{"formula": "diffusion of the interstitial Cl along the Σ7 (21-30) twin boundary in WC-type TaN", "xc": "RPBE", "remark": "not checked against measurements; the defect's lowest form includes an antisite, and might come apart; some host atoms leave their sites in the lowest form", "defect formation energy at the boundary minus that of the same defect in bulk TaN [eV]": -7.89}